compound  space group  system  method  remark  result
methylated amorphous SiO₂ as a model for SiOCH, with 2.8 Si–CH₃ nm⁻² and 1.4 OH nm⁻²  -  reaction [CH2O3S]H* + RuO4 → [CH2O3S]ORuO2(OH)* at a full inhibitor layer of methanesulfonic acid (bound by MeSO3H + OH* → CH3SO3* + H2O; 0.7 per nm²), 1.45 nm² periodic slab model  r²SCAN+rVV10  not checked against measurements; an unconfirmed saddle; one patch of a glass that a learned potential made; the slab may have a lower form  transition-state energy referenced to the reactants at infinite separation 1.12 eV; E_TS − E_IS, with the adsorbed state as initial state (IS) 1.60 eV
β-carborundum  -  La_Si defect, charge -1, defect conc. 1E20 cm-3, w/o free-carrier scattering  r²SCAN + T-matrix and Boltzmann transport  this method missed its lab check on dopants that give free carriers; the defect's scattering is probably a little low  average inverse relaxation time for phonon-defect scattering at 2 THz 4.9 ns⁻¹; average inverse relaxation time for phonon-defect scattering at 3 THz 630 ns⁻¹; average inverse relaxation time for phonon-defect scattering at 4 THz 160 ns⁻¹; average inverse relaxation time for phonon-defect scattering at 6 THz 70 ns⁻¹; average inverse relaxation time for phonon-defect scattering at 8 THz 110 ns⁻¹; average inverse relaxation time for phonon-defect scattering at 12 THz 83 ns⁻¹
gaseous Ga2Br6 in the saturated vapor over solid Ga2Br6  -  molecular crystal in the P21/c structure, primitive cell of 2 formula units  r²SCAN-D4//rev-vdW-DF2  the same calculation in rev-vdW-DF2 missed its lab check on differences between like compounds; melting and decomposition are ignored; a very soft mode may overstate the entropy and pressure  mol. frac. at temp. where VP is 1 Torr 0.98
the I2 stacking fault on (0001) in a random hcp Ru0.667Mo0.333 alloy  -  without segregation  DFT (r2SCAN)  this method missed its lab check  areal fault energy 332 mJ/m²
orthorhombic SnZn₅La₂  Cmcm  r²SCAN geometry, a < c < b setting  DFT-PBEsol  -  ρλ along the a axis at constant λ 20.0 ×10⁻¹⁶ Ω m²; resistivity–mean free path product for transport along b, constant-λ approximation 37.3 ×10⁻¹⁶ Ω m²; (ρ₀λ)_c, constant mean free path 27.8 ×10⁻¹⁶ Ω m²; resistivity-mean free path product ρλ in the constant-λ approximation (from the orientationally averaged conductivity) 26.6 ×10⁻¹⁶ Ω m²
gas-phase reaction NbO(NMe2)3 → Nb(O)H(NMe2)2 + MeN=CH2  -  -  ωB97M(2)//PBE0-D3(BJ)  not checked against measurements  ΔrH(298 K) 183.3 kJ mol⁻¹
interstitial Ga in amorphous Al₂O₃  -  charge q = +1, average of all cells  HSE06 on r²SCAN geometries  not checked against measurements; a learned potential made the glass; a lower path may be missing  migration barrier over 10 Å from the lowest-energy site 3.71 eV
(110)-oriented 180° domain boundary in polar orthorhombic HfO₂, space group Pca2_1  -  a twin that exchanges a and b, by the operation (b,-a,-c)  r²SCAN+rVV10  not checked against measurements  calculated band gap (of a single domain, on the supercell's k-mesh) 4.99 eV; calculated band gap (with the walls, on the supercell's k-mesh) 4.88 eV; ΔE_VBM relative to a single domain 0.03 eV; ΔE_c relative to a single domain -0.08 eV
InGaZnO₄ in a low-density amorphous state at 5.24 g/cm³  -  O atom (bonded to 2 In and 1 Ga; 2.98 Å from the defect) at interstitial H (charge +1; as a hydroxyl; nearest metals In at 2.6 Å, In at 2.7 Å, Ga at 3.0 Å, Ga at 3.1 Å and Zn at 3.1 Å)  DFT (r2SCAN)  not checked against measurements; a learned potential made the glass; without the cell's charged background, about 0.2 eV higher per unit of positive charge; with the core hole its sign may differ  O 1s binding energy shift in the initial-state approximation, relative to the O mean in the pristine film 0.17 eV; change in the atom's initial-state O 1s binding energy on introducing the defect -0.10 eV
3C-SiC (F-43m) with Sb on 1.56% of the Si sites (7.6×10²⁰ cm⁻³)  -  periodic array of neutral dopants, at the undoped r2SCAN lattice, no spin-orbit coupling  TASK on r²SCAN geometries  not checked against measurements  ε_F − ε_c for the undoped host with a jellium background at matched electron concentration 0.451 eV
gas-phase DEA pathway from Rh(NH₂)(OAc)₂ to the fragment anion NH₂⁻ and its neutral counterpart Rh(OAc)₂  -  -  PBE0-D3(BJ)//ωB97X-D3(BJ)  not checked against measurements  E_th (thermochemical, 0 K) 1.27 eV
zinc-blende SiGe  -  Hᵢ–P_Si, chemically ordered alloy, defect charge 0, point group C_3v  RPBE at r²SCAN's lattice  may depend on the cell's size and k-points  phosphorus–hydrogen bond distance in the defect center 1.518 Å